Simulation summary

crystal & space group & case & theory & d_min(Ru–Te), q = +1 [Å] & Ru displacement from the ideal lattice site, charge state +1 [Å] & d_min(Ru–Te), q = 0 [Å] & Ru displacement from the ideal lattice site, charge state 0 [Å] & d_min(Ru–Te), q = -1 [Å] & Ru displacement from the ideal lattice site, charge state -1 [Å] \\
\hline
CdMg₃Te₄ & P4̄3m & Ru_Cd defect, an ordered alloy & r2SCAN+rVV10 & 2.60 & 0.13 & 2.73 & 0.01 & 2.72 & 0.01 \\